Calculated properties

At the PBE+D3 level, AlB5N5P in Amm2 shows a mean electron effective mass of 0.47 electron masses.

At the DFT (PBE) level, Zn6CN2Te in Pmn21 (+2.4% biaxial strain in the (100) plane) shows a mean electron effective mass of 0.13 electron masses.

At the DFT (PBEsol) level, Al6P3As2Sb in C2 shows a mean electron effective mass of 0.27 electron masses.

At the DFT (PBEsol) level, Al2GaB3N6 in Cm (-3% [100] uniaxial strain) shows a mean electron effective mass of 0.60 electron masses.

According to vdW-DF-C09, W2Se3Te in P-3m1 (remark: doubtful) has a mean electron effective mass of 0.53 electron masses.

At the PBE+D3 level, ordered Bi2Se1.5Te1.5 in Pm (+1% equibiaxial strain in (001)) (remark: doubtful: the k-points may have missed a band edge, or a crossing of bands) shows a mean electron effective mass of 0.13 electron masses.

At the AM05 level, MgCaAsBr in Pmm2 shows a mean electron effective mass of 0.21 electron masses.

At the DFT (PBEsol) level, Zn3CdMg2Se6 in P3m1 ((11-20)-plane biaxial strain: +1%, cell clamped out of plane) shows a mean electron effective mass of 0.11 electron masses.

According to DFT (PBEsol), MnCdCu2Cl6 in R3 has a mean electron effective mass of 0.60 electron masses.

At the DFT (r2SCAN) level, PtZrS4 in P2/m ((100)-plane biaxial strain: +1.5%, cell clamped out of plane) shows a mean electron effective mass of 0.47 electron masses.

At the DFT (PBEsol) level, a freestanding sheet of PbSeO3 (in-plane εxx = εyy = +1.5%) shows a mean electron effective mass of 1.02 electron masses.

According to DFT (PBE), Zn3P2O8 in C2/c (+2.4% [001] uniaxial strain) has a mean electron effective mass of 0.45 electron masses.

According to rev-vdW-DF2, SnCdCl4 in C2/m has a mean electron effective mass of 0.65 electron masses.

At the DFT (PBEsol) level, ScInO3 in R32 (shear strain of +2.25% between the [1-100] and [0001] directions) shows a mean electron effective mass of 0.34 electron masses.

According to DFT (PBE), ordered Ge0.25Si0.75O2 in R3m has a mean electron effective mass of 0.57 electron masses.

At the DFT (r2SCAN) level, AlGa2SbAs2 in Cm shows a mean electron effective mass of 0.07 electron masses.

According to DFT (r2SCAN), ZrHfCa2O6 in Fm-3m (at a pressure of 3 GPa) has a mean electron effective mass of 0.52 electron masses.

At the optB86b-vdW level, ordered Na0.5Li0.5Se in P63/mmc (cell parameters taken from NaLiS2) shows a mean electron effective mass of 0.41 electron masses.

According to PBE+D3(BJ), ordered AlTe0.5Se0.5 in P-6m2 (shear strain of +3% between the [11-20] and [0001] directions) (remark: doubtful) has a mean electron effective mass of 0.44 electron masses.

At the DFT (PBE) level, ordered Cd0.5Zn0.5Te in P3m1 shows a mean electron effective mass of 0.07 electron masses.

At the r²SCAN+D3(BJ) level, Al2Ga2InAs5 in I-4m2 (+1% equibiaxial strain in (001)) shows a mean electron effective mass of 0.08 electron masses.

At the DFT (LDA) level, ReO3-type AlF3 shows a mean electron effective mass of 0.56 electron masses.

According to DFT (PBEsol), GaIn2BAs4 in I-4 (-1% equibiaxial strain in (100)) has a mean electron effective mass of 0.04 electron masses.

According to DFT (LDA), TiO2-II in Pbcn (remark: doubtful) has a mean electron effective mass of 1.96 electron masses. In the lab, TiO2 (anatase, I41/amd) shows an electron mass of 1 m_e (smallest effective mass, slightly oxygen-deficient).